Compound & Case & Theory & Cr off-site displacement Δr [angstrom] \\
\hline
AlN & Cr dopant on an Al site (Cr$_{\mathrm{Al}}$), charge state -1, 4 unpaired electrons & r2SCAN & 0.01 \\